* Cu3Au-type Mn3Sb (1 1 1), 6.5 Å film: rev-vdW-DF2 work function 4.4 eV
* triclinic In4Ga3Te6Se (No. 2): PBEsol density of states within about 0.4 eV of the Fermi level 0.444 states/eV per atom, shear modulus (Hill average) 20.66 GPa, Young's modulus (Hill average) 54.71 GPa, Poisson's ratio (Hill average) 0.324, longitudinal speed of sound in a polycrystal 3.423 km/s, transverse speed of sound in a polycrystal 1.746 km/s
* hexagonal Sc3RhPd2Ga3 (10-10) (No. 189), 12.6 Å film: PBEsol density of states within about 0.2 eV of the Fermi level 0.678 states/eV per atom
* Ca2MnI6 (R-3): HISS magnetic moment 0.6 μB/atom
* tetragonal ZrIrGa5 (No. 123), Zr-site vanadium, 1 in 4: PBEsol density of states within about 0.4 eV of the Fermi level 0.454 states/eV per atom, spin polarisation near the Fermi level 14.67 %, net spin moment of the cell 1.829 μB, largest spin moment on one atom 1.669 μB
* V3Ni2 (I4/mmm), (110) surface, 7.0 Å film: MACE-MPA-0 (machine-learned potential) surface energy 2.6 J/m2
* triclinic GaAl2N2As (No. 1), neutral vacancy on the As sublattice (V(As)) (site 1 of 2), 24-atom cell, from the pure elements: PET-OMat-S (machine-learned potential) formation energy 1.0 eV
* TaNb3C2 (Pmn21): PBEsol volume 14 Å³/atom